- (La, Y)-codoped Pbcn HfO2 with 3.12% La and 3.12% Y on the cation sublattice and 1.56% compensating vacancies on the O sublattice, fully relaxed, single Hf30LaYO63 SQS: HSE06 on r2SCAN+rVV10 geometries (remark: not checked against measurements) highest filled level relative to the polar Pca21 phase's (aligned at the anions) -0.28 eV, lowest empty level relative to the polar Pca21 phase's (aligned at the anions) -0.26 eV
- gaseous AsMe2(tBu), name: (tert-butyl)dimethylarsine: B2GP-PLYP-D3(BJ)//ωB97X-D3(BJ) vertical ionization energy 8.22 eV, adiabatic ionization energy 7.61 eV
- m-HfO2(001)/a-SiO2 heterostructure, Hf atom (bonded to 6 O at 1.99 to 2.24 Å; 2.1 Å from the defect's centre; 1.1 Å into the monoclinic HfO2 from the interface) at an O vacancy (charge +2; 0.6 Å into the amorphous SiO2 from the interface) in a stack: HSE06 ΔSCF (remark: atoms' shifts narrowly missed their lab check; one small model of the interface; the frozen core made Hf's shifts 21% too large in test molecules) core-level Hf 4f binding-energy shift (relative to the same atom without the defect) 0.96 eV
- a W vacancy near the interface of amorphous HfO2 on monolayer WSe2, 3.2 Å into the monolayer WSe2 from interface 1, at a site bonded to 6 Se: TASK (remark: one site in one model; the carrier is trapped on other atoms nearby; the same calculation in HSE06 missed its lab check) transition level above valence band of monolayer WSe2 (-1/-2) 0.83 eV
- O vacancy near the interface of an amorphous Al2O3 layer on a WSe2 monolayer, d = 4.9 Å from interface 2 into a-Al2O3, local coordination 3 × Al: HSE06+D3(BJ) (remark: one site in one model) net spin moment (charge state +2) 0.00 μB, shortest distance across the vacancy, Al-Al (charge state +2) 3.92 Å
- amorphous-phase As2Se3, reaction Se-Se + H2 → Se-H + H-Se of one molecule with one Se-Se bond, at one 2.37 Å bond picked for a low product, with the attacked Se bonded to 1 Se and 1 As, and the leaving Se to 1 Se and 1 As at an angle of 97° to the bond: r2SCAN on r2SCAN+rVV10 geometries (remark: not checked against measurements; a learned potential made the glass) energy of the molecule beside the bond before it reacts (relative to the free gas and the empty glass) 0.30 eV
- the reaction Co(CH3CH(CH3)NCHCNCH(CH3)CH3)* → Co* + CH3CH(CH3)NCHCNCH(CH3)CH3* on Co/Si-terminated CoSi2(110): harmonic transition-state theory on optB88-vdW//rev-vdW-DF2 (remark: the same calculation in rev-vdW-DF2 missed its lab check on barriers; an earlier saddle may be higher) log10 of the forward rate constant in s⁻¹ (200 °C) 10.4, log10 of the forward rate constant in s⁻¹ (300 °C) 10.8, log10 of the forward rate constant in s⁻¹ (400 °C) 11.0, log10 of the backward rate constant in s⁻¹ (300 °C, per site at unit coverages) 5.3
- low quartz (silica), complex formed by a B-for-Si substitution and a Ge-for-Si substitution, total spin moment of 1 μB in the -2 charge state and 0 μB in the -3 charge state, with a metastable structure in the -2 charge state: HSE06 + one-dimensional multiphonon theory (remark: it has rearranged away from the named sites; one charge is never the lowest (negative U); the pair isn't bound at some charges; an unsure charge correction; the repulsion is overstated; such values missed their lab check badly, and real capture can be far faster) direct multiphonon capture cross-section at 300 K (electron capture at charge -2) 5.2e-24 cm², direct multiphonon capture cross-section at 450 K (electron capture at charge -2) 1.4e-22 cm², direct multiphonon capture coefficient at 300 K (electron capture at charge -2) 8.6e-17 cm³/s, activation energy of the capture cross-section near 300 K (electron capture at charge -2) 0.22 eV
- rhodium silicide (RhSi) (Pnma, no. 62), freestanding NW (wire axis ∥ [100], D = 0.79 nm), wire stoichiometry Rh10Si10, 20 atoms in the 1D unit cell: RPBE on rescaled r2SCAN geometries (remark: partly reconstructed from the ideal cut) density of states at the Fermi level (broadened, with the Fermi level inside its gap) 0.127 states/(eV atom)
- gas-phase dissociation GeH3(hmds) → GeH2(hmds) + H, hmds: bis(trimethylsilyl)amido: B2GP-PLYP-D3(BJ)//ωB97X-D3(BJ) (remark: not checked against measurements) bond dissociation energy at 0 K 3.40 eV
- Ge vacancy near the relaxed Si0.25Ge0.75(001)/SiO2 interface, 2.1 Å deep in Si0.25Ge0.75 from interface 2, site coordinated by 2 Ge and 2 Si: DFT-HSE06 (remark: one site in one model; one charge is only metastable; not converged with the cell's size; this method missed its lab check) transition level above valence band of Si0.25Ge0.75 (+1/0) -0.27 eV, transition level below conduction band of Si0.25Ge0.75 (+1/0) 1.10 eV, transition level above valence band of amorphous SiO2 (+1/0) 4.11 eV, transition level below conduction band of amorphous SiO2 (+1/0) 3.37 eV
- the reaction CH3CH* → CH3C* + H* on Al-terminated Ni2Al3(10-11): harmonic transition-state theory on r2SCAN+rVV10//rev-vdW-DF2 (remark: the same calculation in rev-vdW-DF2 missed its lab check on barriers) log10 of the forward rate constant in s⁻¹ (200 °C) 0.6, log10 of the forward rate constant in s⁻¹ (300 °C) 2.9, log10 of the forward rate constant in s⁻¹ (400 °C) 4.5, log10 of the backward rate constant in s⁻¹ (300 °C, per site at unit coverages) -3.8
- monoclinic zirconia, complex formed by a Sr-for-Zr substitution and a Ta-for-Zr substitution, charge 0, spin 1/2, about C1 symmetry, nucleus: Zr with 7 O at 1.98 to 2.47 Å, 2.1 Å from the atom with the most spin: DD-PBE0 on HSE06 geometries (remark: this charge is never the stable one; the isotropic part is numerically unsure by about 3 MHz; the isotropic part lacks core polarization) isotropic ⁹¹Zr hyperfine coupling a 13.9 MHz
- chlorine interstitial (Cl_i) in a-In-Ga-Zn-O with In:Ga:Zn = 4:1:1, at a site where it rests at charge -1 as a chloride ion, with Cl bonded to Zn at 2.40 Å, In at 2.55 Å, In at 2.78 Å, In at 2.98 Å, Fermi level at the conduction band minimum, against ½Cl2: HISS (remark: a learned potential made the glass; not checked against measurements; one site in one model; includes a lasting rearrangement of the glass) formation energy (charge -1) -0.39 eV
- the aqueous cleavage of the Si-N bond of Si(OSiH3)3-NHSiH3 (a cluster model of silicon oxynitride) by HO2⁻ (keeping its O-O bond), 3 further explicit waters, etchant at 1 mol/L, associative path: ωB97M-V/SMD//B3LYP-D4 (remark: this method missed its lab check; the change with temperature is unreliable; ωB97M-V's Si-N barriers are far below those from measured etch rates) Gibbs energy barrier at 80 °C (largest rise from the reactants or any minimum reached first) 41.3 kJ/mol, log10 of the Eyring rate per bond in s⁻¹ (80 °C, 1 mol/L of etchant) 6.8
- a single Ni adatom on Ag(111) under 3% of biaxial tension: r2SCAN+rVV10 (remark: this method missed its lab check on metal adatoms) adsorption energy from the free atom (negative if bound) -2.631 eV
- a-Al2O3 on a-In3GaZn2O8, O atom (bonded to 1 Ga at 1.91 Å, 1 Zn at 1.94 Å and 1 In at 2.24 Å; 3.0 Å from the defect's centre; 2.6 Å into the amorphous In3GaZn2O8 from the interface) at an O vacancy with added N (charge +1; 0.1 Å into the amorphous In3GaZn2O8 from the interface) in a stack: r2SCAN ΔSCF on HSE06 geometries (remark: atoms' shifts narrowly missed their lab check; one small model of the interface) core-level O 1s binding-energy shift (relative to the mean line inside the amorphous In3GaZn2O8 without the defect) 0.32 eV
- MgO (Fm-3m), Al on Mg's site next to Li on Mg's site, in its lowest form at each charge: DFT-HSE06 (remark: not checked against measurements) relaxation volume (charge +1, Fermi level at the valence band top) -3.5 Å³, relaxation volume (charge +1, Fermi level at the conduction band bottom) 6.8 Å³
- ordered Hf0.5Zr0.5O2 (Pc, no. 7), complex formed by an Al-for-Zr substitution and an Al-for-Zr substitution, polar orthorhombic phase, Hf and Zr in alternate (001) planes, charge -1, spin 1/2, about C1 symmetry, nucleus: Hf with 7 O at 2.03 to 2.32 Å, 2.21 Å from the atom with the most spin: DFT-HSE06 (remark: this charge is never the stable one; the isotropic part lacks core polarization) principal ¹⁷⁷Hf hyperfine value (smallest in size) -11.0 MHz, principal ¹⁷⁷Hf hyperfine value (middle in size) -11.6 MHz, principal ¹⁷⁷Hf hyperfine value (largest in size) -12.5 MHz
- Si-O bond breaking by the H3PO4/H3O⁺ pair in the water-solvated Si(OSiH3)(CH3)2-OSiH3 cluster model of a low-dielectric-constant organosilicate, direct mechanism without adduct formation, not the lowest-energy route found, 3 extra explicit waters, 1 mol L⁻¹ pre-associated etchant: ωB97M-V/SMD//B3LYP-D4 (remark: this method missed its lab check) Gibbs energy barrier at 25 °C (largest rise from the reactants or any minimum reached first) 88.4 kJ/mol
- tungsten disilicide (WSi2) (I4/mmm, no. 139), W vacancy defect: RPBE + transition-state theory with r2SCAN vibrations (remark: the same calculation in r2SCAN missed its lab check on diffusion in compounds) log10 of the defect's own diffusion coefficient in cm²/s at 300 °C (in the basal plane) -49.3
- β-Si3N4 (0001) surface without adsorbates, Cl atom (bonded to Cl, and to Si of the surface) of intact adsorbed Cl2, adsorbate coverage of 0.67 per nm²: r2SCAN ΔSCF on r2SCAN+rVV10 geometries (remark: its lab check passed, but had no case like this; the surface is metastable, as it has a lower form; at best metastable, as a reacted form is lower; less sure, as electrons probably drifted into a level that the hole pulls down) core-level Cl 2p3/2 binding energy (from the vacuum level of the adsorbate-free surface, calibrated to one measured line) 206.65 eV
- Y-doped GaAs (F-43m, 3.4×10²⁰ cm⁻³, 1.56% of Ga sites substituted), periodic charge-neutral doping, pristine r2SCAN lattice constants, SOC not included: TASK on r2SCAN geometries (remark: not checked against measurements) band velocity relative to the undoped band's (corrected for the array's band folding, conduction band, at the level that one electron per dopant would reach) 0.99, spectral weight kept by the unfolded band (conduction band, at the level that one electron per dopant would reach) 95 %, share of the band on Y (conduction band, at the level that one electron per dopant would reach) 0.6 %, share of the band on the replaced atom before doping (conduction band, at the level that one electron per dopant would reach) 1.0 %
- aluminum nitride (AlN), complex formed by a S-for-N substitution and a Sc-for-Al substitution, charge 0, spin 1/2, about Cs symmetry, nucleus: S with 3 Al at 2.19 Å and 1 Sc at 2.39 Å, part of the defect, 2.39 Å from the atom with the most spin: DFT-HSE06 (remark: the isotropic part lacks core polarization) principal ³³S hyperfine value (smallest in size) -11.4 MHz, principal ³³S hyperfine value (middle in size) -11.6 MHz, principal ³³S hyperfine value (largest in size) -12.9 MHz
- amorphous ternary oxide containing indium and zinc in a mole ratio of 1 to 2, O atom (bonded to 1 In and 3 Zn; 3.49 Å from the defect) at interstitial H (charge +1; as a hydroxyl; nearest metals Zn at 2.3 Å, Zn at 2.5 Å, Zn at 2.5 Å, In at 2.6 Å and Zn at 2.7 Å): LAK on r2SCAN geometries (remark: such values missed their lab check; a learned potential made the glass) quadrupole coupling C_Q of ¹⁷O -1.94 MHz
- nickel monosilicide (NiSi) (Pnma, no. 62), suspended (010)-oriented film, 3 nm in thickness,, 18 layers of atoms, upper face decorated with ordered hydrogen adatoms at an areal density of 3.5 nm⁻²: DFT-r2SCAN (remark: not checked against measurements) adsorption energy per H atom (against ½ H2, negative if bound, without zero-point energy) -0.52 eV
- iridium (Ir) (Fm-3m, no. 225), chlorine-oxygen complex with each atom occupying its own iridium vacancy in an off-centre position, 108-site supercell, r = 3.04 Å, lattice-site spacing 3.85 Å, no neighbours of the host in common, Cl with 3 Ir neighbours, O with 3 Ir neighbours: DFT-r2SCAN shortest O-Ir distance 1.99 Å, displacement of O off the lattice site 1.16 Å
- monoclinic hafnium oxide, complex formed by a S-for-O substitution and F at an interstitial site, charge-state-specific ground-state geometry: DFT-HSE06 (remark: it may have changed its form; not checked against measurements) transition level above the valence band top at +2% biaxial strain in the (001) plane (+1/-1) 2.716 eV
- isolated Ti adatom at a close-packed step edge of Rh(100): transition-state theory on RPBE with PBEsol's prefactor (remark: the same calculation in r2SCAN+rVV10 missed its lab check on barriers; the prefactor is assumed, and may be tenfold off) rate per path of descending the step by exchange (25 °C) 20 s⁻¹, rate per path of descending the step by exchange (100 °C) 3400 s⁻¹, rate per path of descending the step by exchange (250 °C) 1.2e+06 s⁻¹, rate per path of descending the step by exchange (400 °C) 3.1e+07 s⁻¹
- ordered Ga0.875Al0.125As (F-43m, no. 216), Sb-for-As substitution, ordered alloy, 16e site, 4 Ga neighbours at a mean 2.46 Å: DD-RSH-CAM only stable charge 0.00 e
- bare Co(0001), ordered monolayer of the alkyne C20H38 (R-C≡CH → RCC* + ½ H2, R = octadecyl), 5.44 molecules per nm², 2 per cell: BEEF-vdW on rev-vdW-DF2 geometries (remark: not checked against measurements; uncertain by about 0.2 μB) change in the ferromagnetic slab's spin moment on coating -1.2 μB per molecule
- shorted FeCAP made of (001)-oriented Pca21 Hf0.5Zr0.5O2 and Au(111) electrodes, 8 cation planes thick, ordered alloy, fcc Au strained to fit the film, abrupt single-domain model, polarization counted from cubic fluorite, polarized from bottom to top, with one O moved from the film's outermost layer into the electrode at the bottom interface, one per 79 Å², neutral cell: r2SCAN+rVV10 (remark: not checked against measurements; an electrode reconstructed) number of electrons that the defect gives the bottom electrode's own atoms (Bader) -0.14, number of electrons that the defect gives the top electrode's own atoms (Bader) 0.36, Bader charge of the moved O -0.84 e, depth of the moved O past the electrode's first metal plane 1.17 Å